| Formula | Symmetry | System | Theory | Result |
|---|---|---|---|---|
| FeB-type TiSi | Pnma | Sb substituting for Si, 1 in 16 | DFT (PBE) | density of states within about 0.4 eV of the Fermi level 0.445 states/eV per atom |
| C15 Pd2Sr | - | neutral Pd vacancy (V_Pd), 24 atoms per supercell | DFT (PBE) | density of states within about 0.4 eV of the Fermi level 0.426 states/eV per atom |
| ZrCl3 | P63/mcm | vanadium substitutional on Zr, substituted fraction x = 1/6 | PBE+D3(BJ) | density of states within about 0.4 eV of the Fermi level 0.197 states/eV per atom; spin polarisation near the Fermi level 21.81 %; net spin moment of the cell 2.55 μB; largest spin moment on one atom 2.108 μB |
| LiCo2O4 | Imma | Cu substituting for Li, 1 in 4 | r2SCAN meta-GGA | density of states within about 0.4 eV of the Fermi level 0.358 states/eV per atom; spin polarisation near the Fermi level -1.13 %; net spin moment of the cell 0.658 μB; largest spin moment on one atom 2.714 μB |